Within PET-OMat-S (machine-learned potential), VTi2HfO8 (space group No. 2) is found to have an isotropic aggregate VS of 4.331 km/s and a Debye temperature derived from elastic moduli of 644.0 K.

ordered Mg3Sb0.5As1.5 (space group No. 166) was studied in PBEsol, where its isotropic aggregate VS equals 2.963 km/s and its Debye temperature derived from elastic moduli equals 336.8 K.

Within MACE-MPA-0 (machine-learned potential), BaSrAu4O8 (space group I-4) is found to have an isotropic aggregate VS of 2.008 km/s and a Debye temperature derived from elastic moduli of 269.0 K.

In4Te3S3 (space group P1) was studied in SevenNet-0+D3(BJ) (machine-learned potential), where its isotropic aggregate VS equals 1.159 km/s and its Debye temperature derived from elastic moduli equals 125.8 K.